First-principles data

We ran DFT-PBEsol on a tetragonal SrHfPt(100) slab in P4/nmm (9.3 Å film) and found that its specific surface energy is 1.22 J/m2.

When the (101) surface of Zr4NiAg in P4/mcc (8.2 Å film) is calculated with EAM (force field), the specific surface energy is 1.58 J/m2.

When rhombohedral Au3SnBi3 in R-3 is calculated with MACE-MPA-0 (machine-learned potential), the lowest zone-center optical phonon frequency (negative if imaginary) is 10.42 1/cm.

When Zn replacing In (10-fold site) in monoclinic Ag4In5 in C2/m (1 in 15) is calculated with DFT-r2SCAN, the substitution energy E_sub is 0.12 eV.

When Sc replacing La (next to 4 Ag, 6 La and 4 Zn) in tetragonal La4AgZn3 in P4/mmm (1 in 16) is calculated with DFT (LDA), the mean density of states in a window of roughly ±0.4 eV centred on EF is 0.953 states/eV per atom.

We ran DFT-HSE06 on Zn replacing Bi (site 2 of 2) in rhombohedral Ge2Bi2Te5 in R3m (1 in 8) and found that its calculated largest gap near EF is 0.583 eV and its calculated electronic gap between occupied and empty levels is 0.000 eV.

When trigonal SrMgAu2Zn2 in P-3m1 is calculated with PET-OMAD-S (machine-learned potential) (remark: without LO-TO splitting), the highest-frequency Γ mode without LO–TO splitting is 219 1/cm.

We ran DFT-r2SCAN on Ga replacing Sn in orthorhombic Pb2Sn2Se3Te in Pmmm (1 in 8) and found that its lattice constant a is 4.343 Å, its b-axis length is 6.207 Å, its unit cell dimension c is 8.732 Å, its mean distance between the dopant and its 6 nearest neighbours is 3.095 Å and its ΔV/V (per-atom volumes) is -1.005 %.